According to ωB97M-V//ωB97X-D3(BJ), the gas-phase reaction CHFBrI⁻ (weakly bound complex) → CHFBr + I⁻ (remark: not checked against measurements) has a dissociation energy at 0 K of 0.42 eV.
According to r²SCAN with spin–orbit coupling, Rh2Si in Pnma, orthorhombic (remark: not checked against measurements) has an electron-phonon coupling constant λ of 0.505, a transport electron-phonon coupling constant λ_tr (along a) of 0.514, a transport electron-phonon coupling constant λ_tr (along b) of 0.500, a transport electron-phonon coupling constant λ_tr (along c) of 0.509 and a logarithmic average phonon energy ω_log of 17.2 meV.
At the LAK + Boltzmann transport with a constant mean free path level, CuNiSb2 in P-3m1, trigonal (r²SCAN geometry) (remark: not checked against measurements) shows a transverse orbital magnetoresistance Δρ/ρ (averaged over three axes, with field times mean free path at 100 T nm) of 1.1 %, a transverse orbital magnetoresistance Δρ/ρ (averaged over three axes, with field times mean free path at 1000 T nm) of 32 %, a longitudinal orbital magnetoresistance Δρ/ρ (averaged over three axes, with field times mean free path at 100 T nm) of 0.70 % and a longitudinal orbital magnetoresistance Δρ/ρ (averaged over three axes, with field times mean free path at 1000 T nm) of 20 %.
According to r2SCAN, an O atom (bonded to 1 In, 1 Ga and 1 Zn; to 1 In, 1 Ga and 2 Zn without the defect; 2.55 Å from the defect) at an O vacancy (charge 0; the missing O was bonded to 2 In and 1 Ga; nearest metals In at 1.5 Å, In at 2.0 Å, Ga at 2.9 Å, Ga at 3.2 Å and In at 3.2 Å) in amorphous InGaZnO4 of low density (5.53 g/cm³) (remark: such values missed their lab check; a learned potential made the glass) has a quadrupole coupling C_Q of ¹⁷O of 4.96 MHz and a field-gradient asymmetry η of 0.77.
At the DD-PBE0 on r²SCAN geometries level, amorphous Na2Si2O5 with one added Al atom (net charge 0, mean of per-cell minimum-energy sites) (remark: not checked against measurements; a learned potential made the glass; charge or spin leaves the guest in some cells) shows a solution energy (against a free Al atom) of -2.74 eV.
According to r²SCAN+rVV10 with PBEsol's Born charges and ε∞, (Sc + Cl)-doped rutile TiO2 (8-f.u. cell, 2 Ti replaced with Sc, 2 O replaced with Cl) (lowest arrangement found, stress-free, space group Imma, the ideal rutile cell's axes a ≤ b, single domain at 0 K and fixed strain) (remark: this method missed its lab check; undoped rutile TiO2 comes out much too soft) has a permittivity between fields of ±1 MV/cm (along b) of 121, a polarization induced by 1 MV/cm (along b) of 10.62 μC/cm² and an energy density stored at 1 MV/cm (along b) of 4.90 J/cm³.
At the PBE0-D3(BJ)//ωB97X-D3(BJ) level, the gas-phase dissociative electron attachment e⁻ + Ru(PhEt) → Ru⁻ + PhEt (PhEt: ethylbenzene) (remark: not checked against measurements; an atom's spin-orbit lowering may be too small) shows a thermochemical threshold energy at 0 K of 1.02 eV.
At the RPBE ΔSCF on r²SCAN+rVV10 geometries level, an O atom (in C5MoO5; bonded to C, and to Mo of the surface; O-C 1.18 Å, O-surface Mo 2.46 Å) of reacted Mo(CO)6 (split into C5MoO5 (on Mo and O) and CO (on Mo)) on Mo(110) with half a monolayer of O adsorbed at three-fold hollows in a (2×1) pattern (surface coverage 0.89 nm⁻²) (remark: its lab check passed, but had no case like this; other products may be lower) shows a core-level O 1s binding energy (from the Fermi level, calibrated to one measured line) of 531.87 eV.
According to r²SCAN with spin–orbit coupling + Boltzmann transport with a constant relaxation time, C15 Ni2Y (r²SCAN geometry) (remark: the same calculation in r2SCAN missed its lab check on Hall coefficients for a constant mean free path; the mean Hall coefficient's sign depends on the scattering that is assumed) has an ordinary weak-field Hall coefficient at 295 K (negative if electron-like) of 3.11 ×10⁻¹⁰ m³/C.
According to r²SCAN+rVV10//rev-vdW-DF2, H abstraction from N2H4* forming NH2NH* and H* on Rh(111) functionalized with 1.3 acac per nm² (1.57 nm² cell, acac: acetylacetonate) (remark: the same calculation in rev-vdW-DF2 missed its lab check on clean surfaces' barriers; the slab's lower magnetic state isn't used) has an activation barrier from the adsorbed reactant of 1.02 eV and a reverse activation barrier from the separately adsorbed products of 1.31 eV.
At the rev-vdW-DF2 level, CH3C(CH2)CH3 on the γ-TiAl(110) surface terminated by Al shows a zero-point energy change on adsorption of 0.01 eV, a net Bader charge on the adsorbate of -0.07 e, a work function change on adsorption (one adsorbate per 1.37 nm²) of -0.45 eV and a highest harmonic wavenumber of the adsorbate of 3120 cm-1.
According to one-shot HSE06 on r²SCAN+rVV10 orbitals and geometries, a free-standing (100) film of 6 cation layers cut from monoclinic (P21/c) ZrO2 (with 2 × (O added as a peroxide) on each face per 28 Å² cell) (remark: not checked against measurements) has a surface energy (mean of both faces, relative to the crystal and free O2 at 0 K) of 2.11 J/m², an energy relative to the bulk monoclinic (P21/c) phase and free O2 at 0 K of 607.3 meV per cation, an energy change from the bare film (per O added as a peroxide, taking up O2, negative if favorable) of 0.416 eV and a change in ionisation energy from the bare film (from the bulk band edge, mean of both faces) of 1.35 eV.
At the r²SCAN+rVV10 level, a Pca2_1 Hf0.5Zr0.5O2 (001) slab in vacuum (3 cation layers) (spontaneous polarization along c, Hf/Zr/Hf/Zr plane sequence, bare slab) (remark: not checked against measurements; it may have no barrier to the lower form; only metastable) shows a mean bond length of O bound to 2 cations (at the polarization's negative face) of 1.96 Å, a mean Bader charge of O bound to 2 cations (at the polarization's negative face) of -1.19 e, a mean bond length of O bound to 3 cations (at the polarization's negative face) of 2.19 Å and a mean Bader charge of O bound to 3 cations (at the polarization's negative face) of -1.33 e.
At the r2SCAN level, a missing N atom in beta-Si3N4 in P63/m, hexagonal (at the N site with 3 Si neighbors (average distance 1.73 Å), spin moment 0 μB in the +3 charge state and 1 μB in the +2 charge state) (remark: one charge is never the lowest (negative U); such energies were too low in their lab check) shows a vertical emission energy if radiative (electron capture at charge +3) of 2.68 eV and a vertical photoionization energy (hole release from charge +3) of 2.31 eV.
At the scalar-relativistic PBE0 level, the silver–iridium neutral-atom pair in isolation (lowest state found, E(AB) − E(A) − E(B)) (remark: not checked against measurements; lacks spin-orbit coupling, which matters here) shows an interaction energy (1.8 Å apart) of 6.482 eV, an interaction energy (2 Å apart) of 1.227 eV, an interaction energy (2.2 Å apart) of -0.963 eV and an interaction energy (2.4 Å apart) of -1.713 eV.
According to ωB97M-V//ωB97X-D3(BJ), the gas-phase dissociative electron attachment e⁻ + Mo(cod) → Mo⁻ + cod (cod: 1,5-cyclooctadiene) (remark: not checked against measurements; far from the other functionals) has a thermochemical threshold energy at 0 K of 0.94 eV.
At the r²SCAN+rVV10 level, GaEt3 adsorbed on Si(100)-(2×1), with one Cl on each dimer atom (molecular adsorption, coverage 0.85 nm⁻²) (remark: at best metastable, as a reacted form is lower in r2SCAN+rVV10) shows a shortest nonbonded distance from adsorbate Ga to surface Cl of 3.01 Å and a largest change in Ga-C bond length on adsorption of 0.010 Å.
At the LDA level, scandium-doped wurtzite AlN (41.7% of cation sites) (fully relaxed, one Al28Sc20N48 SQS, uniform switching through the layered hexagonal (P6_3/mmc) structure) (remark: not checked against measurements; probably an upper bound) shows a switching barrier of 13.5 meV per formula unit.
According to ωB97M-V//r²SCAN+rVV10, the reaction NH2* + BuSH → SBu* + NH3 (BuSH = butanethiol) on aminated monoclinic HfO2(001), with 3.8 bridging NH2 and 3.8 bridging OH per nm² (1.06 nm² cell) (remark: not checked against measurements; the slab has a lower form) has a reaction energy (from the separated reactants to the adsorbed products) of -0.62 eV, a reaction energy (from the separated reactants to the separated products) of -0.08 eV, a reaction energy (from the separated reactants to the separated products, with the surface annealed) of -0.25 eV and a desorption energy of the gaseous product of 0.54 eV.
According to ωB97M-V//ωB97X-D3(BJ), gaseous Fe(CO)5 (name: pentacarbonyliron) has a C 2p share of the extra electron's orbital in the relaxed anion of 33 %, a Fe 3d share of the extra electron's orbital in the relaxed anion of 32 %, a O 2p share of the extra electron's orbital in the relaxed anion of 18 %, a C 2s share of the extra electron's orbital in the relaxed anion of 12 %, a share of the extra electron's orbital in the relaxed anion that lies outside the free atoms' occupied shells of 4 % and a root-mean-square radius of the extra electron's orbital in the relaxed anion of 1.8 Å.
According to scalar-relativistic r²SCAN, the nitrogen–potassium neutral-atom pair in isolation (lowest state found, impact parameter b = 0, vs. Ecm) (remark: not checked against measurements) has a distance of closest approach (at 1000 eV) of 0.334 Å and a distance of closest approach (at 3000 eV) of 0.2022 Å.
According to r²SCAN-D4//ωB97X-D3(BJ), dissociative electron capture by gaseous GaCl(NH2)2 to give Ga(NH2)2⁻ and atomic chlorine (remark: not checked against measurements) has a thermochemical threshold energy at 0 K of 3.15 eV.
According to scalar-relativistic Hartree-Fock, the silver–platinum neutral-atom pair in isolation (lowest state found, impact parameter b = 0, vs. Ecm) (remark: not checked against measurements) has a distance of closest approach (at 300 eV) of 0.986 Å, a distance of closest approach (at 1000 eV) of 0.745 Å and a distance of closest approach (at 3000 eV) of 0.548 Å.
According to a collision-limit estimate on ωB97M-V//PBE0-D3(BJ), the gas-phase reaction [MoOF4]2 → 2 MoOF4 (remark: not checked against measurements) has a log10 of an upper bound on the high-pressure rate constant in s⁻¹ (200 °C) of 12.0.
At the rev-vdW-DF2 level, CH3O surface species on an WSi2(112) slab (tetragonal, Si-terminated) shows a shortest bond from adsorbate O to surface Si of 1.66 Å, a C-H bond length within the adsorbate of 1.10 Å and a C-O bond length within the adsorbate of 1.43 Å.
According to PBE0-D3(BJ)/SMD//B3LYP-D4, the bond-cleaving attack of H3PO4 on the Si–O bond of the Si cluster model SiH2(SiH3)-OH in water (explicit solvation by 3 further H2O, 1 mol dm⁻³ etchant, by an associative mechanism) (remark: this method missed its lab check) has a Gibbs energy of the reactant complex relative to the separated reactants (25 °C) of 11.9 kJ/mol, a Gibbs energy of the first transition state relative to the separated reactants (Si-O forms and H transfer, 25 °C) of 50.3 kJ/mol and a Gibbs energy of the product complex relative to the separated reactants (25 °C) of 2.2 kJ/mol.
According to HISS + one-dimensional multiphonon theory with HSE06 coupling, the vacancy–Mg complex (v_C–Mg_Si) in 4H-SiC (Si_h–C_k site pair, total magnetization 1 μ_B (q = +1) and 0 μ_B (q = 0)) (remark: from an extrapolated curve; near or past the s-wave limit, so it only shows fast capture; such values missed their lab check badly, and real capture can be far faster) has a direct multiphonon capture cross-section at 300 K (hole capture at charge 0) of 2.6e-14 cm².
According to r²SCAN+rVV10 on rescaled rev-vdW-DF2 geometries, Pt_Al in Al(111) (site depth 4.7 Å) (remark: the same calculation in rev-vdW-DF2 missed its lab check on pure metals; run without spin, though it may be magnetic) has a substitution energy (Pt taken from solid Pt, Al returned to solid Al) of -1.92 eV.
At the harmonic transition-state theory on rev-vdW-DF2 level, CCHCO(ads) → CHC(ads) + CO(ads) on Ru(10-15) (remark: this method missed its lab check on barriers) shows a log10 of the forward rate constant in s⁻¹ (200 °C) of 11.9, a log10 of the forward rate constant in s⁻¹ (300 °C) of 12.2, a log10 of the forward rate constant in s⁻¹ (400 °C) of 12.5 and a log10 of the backward rate constant in s⁻¹ (300 °C, per site at unit coverages) of 1.6.
According to PBEsol, zinc blende Ga0.75Sc0.25N doped with 8.33% B on the cation sites (unstressed, disorder represented by a single Ga32Sc12B4N48 quasirandom cell) (remark: not checked against measurements) has a lattice constant a of 4.531 Å.
According to ωB97M(2)//PBE0-D3(BJ), the gas-phase reaction SiMe3(vinyl) → SiMe3 + vinyl (remark: not checked against measurements) has a bond dissociation enthalpy at 298 K of 426.2 kJ/mol.
At the r²SCAN+rVV10 level, wurtzite-structure GaN containing 33.3 at.% zinc and 16.7 at.% tantalum relative to total cations (zero stress, single Ga24Zn16Ta8N48 SQS, monodomain state) (remark: this method missed its lab check) shows a piezoelectric constant d33 of 8.2 pm/V, a piezoelectric constant d31 of -3.1 pm/V, a piezoelectric constant d15 of -2.7 pm/V and a piezoelectric constant d33,f of a clamped film (along c) of 5.59 pm/V.